Formula, Symmetry, System, Theory, Remark, Result
"initially bare AlN(10-10) after substitution of 2.2 N per nm², each by 3 F", -, surface unit cell of 0.93 nm², RPBE//r2SCAN+rVV10, -, ΔE_vac vs. the unmodified surface (referenced to the potential deep in the slab) 2.37 eV
amorphous InGaZnO4 of low density (4.75 g/cm³), -, "O atom (neighbours Ga at 1.91 Å (which has 4 O), Zn at 2.02 Å (4 O), In at 2.18 Å (4 O), In at 2.21 Å (5 O); 3.13 Å from the defect) at an O vacancy holding one H (charge 0; as H on metal; the missing O was bonded to 1 In, 1 Ga and 1 Zn; nearest metals In at 1.7 Å, Zn at 2.2 Å, Zn at 3.2 Å, In at 3.4 Å and Ga at 3.4 Å)", HSE06 on r2SCAN geometries, a learned potential made the glass; this form is never the stable one in HSE06, atomic s spin population ρs in the PAW sphere 0.007 electrons; l = 1 projected spin population in the atom's PAW augmentation sphere 0.054 electrons
bare C54-TiSi2(001), -, "reaction Ru(dmpd)2 → Ru(dmpd)* + dmpd* (with further changes of bonds; Ru(dmpd)2 = bis(2,4-dimethylpentadienyl)ruthenium), 1.57 nm² cell", rev-vdW-DF2//r2SCAN+rVV10, not checked against measurements; other bonds change too; the slab has a lower form, "reaction energy before product desorption, relative to the separated reactants, with the surface annealed -3.29 eV"
In–O bond cleavage in In(OH)2(H2O)-OIn(OH)2(H2O) (a cluster model of In2O3) by H2PO4⁻ in aqueous solution, -, "with 3 extra explicit water molecules and 1 M etchant, route where the new group first attaches to the metal", ωB97M-V/C-PCM//B3LYP-D4, "this method missed its lab check; includes the metal's uptake of water; the metal may hold too few waters; forms with a further bridge, which can be much lower, were left out", "ΔG of the reactant complex vs. separated reactants (25 °C) -36.5 kJ mol⁻¹; ΔG‡(TS1) vs. separated reactants (In–O formation, 25 °C) -46.4 kJ mol⁻¹; G_rel of the 1st intermediate (intact bond, new metal-bound group other than H2O, T = 25 °C, referenced to separated reactants) -114.1 kJ mol⁻¹; Gibbs energy change from the separated reactants to transition state 2 (formation of the In–O bond accompanied by hydrogen transfer) at 25 °C -109.7 kJ mol⁻¹; free energy of intermediate 2, with the bond unbroken and a new non-aqua ligand on the metal centre, relative to the isolated reactants at 25 °C -111.1 kJ mol⁻¹; ΔG(separated reactants → In-O cleavage TS3) at 25 °C -52.7 kJ mol⁻¹"
amorphous Si3N4 with 4.3 NH2 and 4.3 NH per nm², -, "reaction N-H* + HfCpCl3 → N-HfCl3* + CpH (HfCpCl3 = trichloro(cyclopentadienyl)hafnium), 1.16 nm² cell", optB88-vdW//r2SCAN+rVV10, not checked against measurements; its edge-sharing tetrahedra may be unusually reactive; one patch of a glass that a learned potential made; the slab has a lower form, "E(adsorbed products) − E(separated reactants) -0.93 eV; reaction energy to the fully separated products, referenced to the separated reactants -0.39 eV; E_des of the gaseous product 0.54 eV"
ordered Ge0.25Si0.75, P-4m2, "iron interstitial defect, ordered alloy, elemental reference states for all atomic chemical potentials", HSE, a lower state may be missing; a hybrid suits this metal reservoir poorly; not checked against measurements, formation energy (EF = Eg/2) 1.49 eV; thermodynamically stable charge state at EF = E_VBM + Eg/2 1 e; energy of formation for net charge +1 with the electron chemical potential at the VBM 1.03 eV; energy of formation for net charge 0 with the electron chemical potential at the VBM 1.71 eV
cubic dysprosium oxide, -, oxygen-site sulfur, HSE, a further charge may be stable, most positive stable charge 6 e; lowest stable defect charge state -1 e
In2O3 with an amorphous structure, -, "In atom (neighbours O at 2.04, 2.14, 2.18, 2.19 and 2.20 Å; nearest metal In at 3.23 Å; 2.89 Å from the defect) at interstitial H (charge +1; as a hydroxyl; nearest metals In at 2.5 Å, In at 2.5 Å, In at 2.7 Å, In at 2.8 Å and In at 2.9 Å)", HSE06 on r2SCAN geometries, "such values missed their lab check, which had only other elements; a learned potential made the glass", indium-115 quadrupolar coupling C_Q 299 MHz; EFG asymmetry parameter η 0.56
arsenic triselenide (As2Se3), C2/m, "selenium-site tin, 4i Wyckoff site, 3 As neighbours, mean distance 2.64 Å", HSE, a further charge may be stable; this method missed its lab check, most positive stable charge 0.00 e; lowest stable defect charge state -2 e
the gas-phase ion-pair formation e⁻ + Hf(OH)4 → Hf(OH)3⁺ + OH⁻ + e⁻, -, -, CCSD(T)//ωB97X-D3(BJ), not checked against measurements, thermochemical reaction threshold ΔE(0 K) 10.32 eV
CCHC(C)CHO* → CCHC(C)CO* + H* on Ru(10-11), -, -, rev-vdW-DF2, -, "C-H bond length in the transition state (breaking bond) 1.60 Å; ν_imag of the transition state (magnitude, slab frozen) 798 cm^-1; Bader charge on the adsorbate in the transition state (net) -1.60 e; zero-point energy correction to the forward activation energy -0.21 eV"
tantalum disilicide (TaSi2), P6_222, Ta–vacancy pair on the Si sublattice, PBEsol + transition-state theory with r2SCAN vibrations, the same calculation in r2SCAN missed its lab check on diffusion in compounds, log10 of the defect diffusion coefficient along the c axis in cm²/s at 300 °C -16.9
"Si(100)-(2×1) with two H per dimer, one on each dimer atom", -, "reaction Si-H* + Hf(NMe2)4 → Si-Hf(NMe2)3* + HNMe2 (Hf(NMe2)4 = tetrakis(dimethylamido)hafnium) at a full inhibitor layer of butylphosphonic acid (bound by BuPO3H2 + H* → PC4H10O3* + H2; 5.1 per nm²), 1.18 nm² supercell, gas pressure 10 Pa", transition-state theory on r2SCAN+rVV10, "not checked against measurements; a surface atom is drawn up, over an unknown barrier; from a constrained structure, not a true saddle; its electronic state is in doubt; other bonds change too; with estimated vibrations", "log10 of the forward prefactor in s⁻¹ at 250 °C, with the adsorbed state as the initial state 9.9; log10 of the rate constant from the adsorbed state in s⁻¹ at 250 °C -52.8"
"Cu native-oxide surrogate, Cu2O(100) with 5.6 bridging OH per square nanometer", -, "3-hexyne adsorbed, 1.43 nm² surface unit cell", transition-state theory on r2SCAN+rVV10, not checked against measurements, Arrhenius activation energy for molecular desorption (250 °C) 0.70 eV; base-10 logarithm of the Arrhenius A factor for non-dissociative desorption in s⁻¹ at 250 °C 16.8; log10 of the rate coefficient for molecular desorption in s⁻¹ at 150 °C 8.4; log10 of the rate coefficient for molecular desorption in s⁻¹ at 250 °C 10.1; log10 of the rate coefficient for molecular desorption in s⁻¹ at 350 °C 11.1; log10 of the rate coefficient for molecular desorption in s⁻¹ at 450 °C 11.9
an isolated pair of neutral S and Zn atoms, -, "lowest electronic state found, the interaction energy over the bare nuclei's repulsion", scalar-relativistic r2SCAN, not checked against measurements, screening function χ at an internuclear separation of 0.5 Å 0.0674; screening function χ at an internuclear separation of 0.6 Å 0.0452; screening function χ at an internuclear separation of 0.7 Å 0.0291; screening function χ at an internuclear separation of 0.8 Å 0.0192; screening function χ at an internuclear separation of 0.9 Å 0.0131; screening function χ at an internuclear separation of 1 Å 0.00914
"Al,Ta-codoped polar orthorhombic Hf0.5Zr0.5O2 (Pca2₁) with 12.5% Al and 12.5% Ta on the cation sites", -, "0 GPa, Hf12Zr12Al4Ta4O64 quasirandom supercell, single configuration", GGA-PBEsol, not checked against measurements, ⟨ε∞⟩ 5.22
Ti_3/InP(110) (clean surface), -, "lowest-energy structure found, surface reactions included", r2SCAN+rVV10, "this method missed its lab check; may include a change of the surface itself; an atom lies within the surface; it reacts with the surface, and a lower structure may well be missing", binding energy per atom relative to isolated adatoms (positive = bound) 0.60 eV; formation energy per atom relative to the bulk metal -0.04 eV; energy released per atom on forming the adsorbed cluster from free gas-phase atoms (positive if exothermic) 4.92 eV
gaseous GeI4, -, name: germanium tetraiodide, binary-encounter-Bethe (BEB) theory on Hartree-Fock orbitals with an ωB97M-V threshold, not checked against measurements, total electron-impact ionization cross section at 70 eV 23.1 Å²; total electron-impact ionization cross section at 100 eV 21.0 Å²; total electron-impact ionization cross section at 200 eV 15.1 Å²; total electron-impact ionization cross section at 500 eV 8.20 Å²; total electron-impact ionization cross section at 1000 eV 4.82 Å²
the gas-phase dissociative ionization e⁻ + PtF6 → PtF5⁺ + F + 2 e⁻, -, -, PBE0-D3(BJ)//ωB97X-D3(BJ), not checked against measurements, thermochemical reaction threshold ΔE(0 K) 15.07 eV
germanium (Ge), -, "substitutional iron impurity, spin-polarized, total moment 2 μB at charge state 0 and 3 μB at charge state -1, not the lowest-energy structure but a metastable one at charge state -1", HISS, the spin is unsure; may be a broken-symmetry spin state; such values missed their lab check, "classical (Franck-Condon) emission energy for radiative electron capture at charge 0 0.81 eV; vertical defect-to-conduction-band transition energy, initial charge -1 0.91 eV; vertical emission energy for recombination of a valence band hole with the defect in charge state -1 0.15 eV; vertical photoionisation energy for hole release from charge state 0 0.26 eV"
zinc-blende GaP, F-43m, "Ru on Ga's site, net spin 2 μB at charge -1 and 3 μB at charge -2", HISS, the spin is unsure; this method missed its lab check, (−2/−1) level relative to the valence band maximum 2.02 eV; (−2/−1) level's depth below the conduction band minimum 0.53 eV
"clean (010)-oriented NiSi surface (Pnma convention, b shorter than a and c)", -, "Cl atom (bonded to Si, and to Si of the surface) of intact adsorbed SiCl4, coverage 0.89 × 10¹⁴ cm⁻²", r2SCAN ΔSCF on r2SCAN+rVV10 geometries, "not checked against measurements; the thin slab distorts; the surface is metastable, as it has a lower form; at best metastable, as a reacted form is lower", "ΔBE(Cl 2p3/2) vs. Cl bonded to Si in SiCl4(g) (adsorbate-free surface work function Φ added) -2.29 eV; initial-state term of ΔEB(Cl 2p3/2) relative to Cl attached to Si in SiCl4 gas, after adding the work function Φ of the adsorbate-free surface 0.68 eV; final-state contribution to the Cl 2p3/2 core-level shift relative to Cl bonded to Si in gas-phase SiCl4, with the work function of the adsorbate-free surface added -2.97 eV"
normal Zn-O bond near the interface of a-HfO2 on a-InGaZn4O7, -, "0.2 Å into the amorphous HfO2 from interface 1, total charge 0, reaction: Zn-O + H2 → Zn-H + H-O", RPBE + transition-state theory with a kT/h prefactor, one path at one site in one model; an end point may not be fully relaxed; not checked against measurements, "log10(k_reverse [s⁻¹]) at 125 °C, incl. ZPE 1.4; log10(k_reverse [s⁻¹]) at 400 °C, incl. ZPE 6.3"
Sc-doped antipolar orthorhombic Pbca HfO2 with 18.8% Sc on the cation sites and 4.69% charge-compensating O vacancies on the O sites, -, "0 GPa, Hf26Sc6O61 quasirandom supercell, single configuration", r2SCAN+rVV10, -, cell volume per cation 32.79 Å³